DFT results

Mo2Ga2C in P63/mmc, Ni substituting for Ga, 1 in 16; r2SCAN; substitution energy 1.59 eV
Cs2ScAgF6 in Fm-3m, neutral Ag interstitial, 40-atom cell; DD-RSH-CAM; computed largest gap near E<sub>F</sub> 5.484 eV; computed electronic gap between occupied and empty levels 2.533 eV; total magnetic moment per cell 1 μ_B; maximum local spin moment 0.113 μ_B
Ca3Ag2Zn in Cmmm, (100) surface, 7.7 Å film; HSE06; WF 2.81 eV
Ba<sub>2</sub>Cu<sub>6</sub>P<sub>3</sub> (10-10) surface in P-62m, 6.7 Å slab; r²SCAN+SOC; mean density of states in a window of roughly ±0.2 eV centred on E<sub>F</sub> 0.248 states/eV per atom